Simulation summary

| Crystal | Space group | Case | Method | Remark | Result |
|---|---|---|---|---|---|
| Sr2YTaO6 | P21/c | Zr on Y's site, in the growth that favours it most | r²SCAN with HSE06 band edges | - | formation energy for E$_F$ in the middle of the band gap -1.56 eV |
| hexagonal GaN | - | $\mathrm{Ca_{Ga}}$–$\mathrm{V_{Ga}}$ complex | r2SCAN | the host may rearrange around Ca_Ga–v_Ga(-1); Ca_Ga–v_Ga can rearrange into a lower defect | transition level ε(−3/−1) measured from the VBM 1.59 eV |
| Rb2NaAl6F21 | C2 | Rb on Na's site | r²SCAN with HSE06 band edges | By its imaginary polar vibration the perfect crystal would distort at 0 K, and these numbers are for the undistorted form | full width at half maximum of the emission band at room temperature for electron capture at charge +1 1.05 eV |
| Zr$_3$Ru$_4$In | R-3m | (10-11)-oriented surface, top layer Ru, then Zr, Ru, Zr, Ru and Zr and, on the other side, top layer In, then Ru | r2SCAN | - | surface energy averaged over both terminations 2.37 J/m2; isotropic part of the mean tensile surface stress 2.1 N/m |
| Pd0.492Au0.508 | Fm-3m | random alloy | r2SCAN | - | average volume per atom 16.2 A^3/atom |
| Zr$_3$Zn | Pm-3n | (100)-oriented surface, top layer half a plane of Zr, then Zr$_2$Zn | r2SCAN | - | electron work function 3.52 eV |
| Hg$_2$Ge$_2$AsP$_3$ | C2 | $\mathrm{O_{P}}$ center, Wyckoff 4c, x = 0.25, y = 0.24, z = 0.28, in the chemical potential limit that most favors the defect | r²SCAN with HSE06 band edges | - | formation energy in the +1 charge state with the Fermi level at the valence band maximum 1.39 eV; formation energy in the 0 charge state with the Fermi level at the valence band maximum 1.88 eV; formation energy in the -1 charge state with the Fermi level at the valence band maximum 3.12 eV |
| Cd$_3$SeS$_2$ | Fdd2 | $\mathrm{Se_{Cd}}$ center, Wyckoff position 16b at (0.01, 0.08, 0.5) | r²SCAN+rVV10 with HSE06 band edges | - | ZPL energy for electron capture by the +1 charge state 1.25 eV; lattice reorganization energy λ (e⁻ capture, initial q = +1) 0.57 eV; average vibrational quantum for electron capture by a centre of charge +1 22 meV; lower bound to the Huang-Rhys S factor for electron capture at a centre in charge state +1 25.9; classical barrier for electron capture by multiphonon emission at a center of charge +1 0.21 eV; PL peak position for radiative electron capture by the +1 charge state 0.69 eV |
| La2Si2O7 | C2/m | Eu on La's site | r²SCAN with HSE06 band edges | - | 0–0 transition energy for hole capture starting from charge state -1 3.82 eV; relaxation energy for hole capture in charge state -1 1.09 eV; ⟨ħω⟩ (h⁺ capture, initial q = -1) 58 meV; lower bound on the Huang–Rhys factor S for hole capture in charge state -1 18.8; crossing-point barrier for nonradiative multiphonon hole capture by the center in charge state -1 1.70 eV; PL peak position for radiative hole capture by the -1 charge state 2.73 eV |
| Mo$_4$CrSi$_3$ | I4/mcm | (110)-oriented surface, top layer 2 Mo, then Si | r2SCAN | - | electron work function 4.37 eV |
| Ag2BeSnSe4 | I-4 | Be and Sn on each other's sites, charge: 0 | r²SCAN+rVV10 | - | defect formation energy E$_{form}$ of a closely spaced antisite pair 0.85 eV |
| CoSn$_4$ | Ccce | - | r2SCAN | - | absolute local spin moment on Co including SOC 0.37 μB |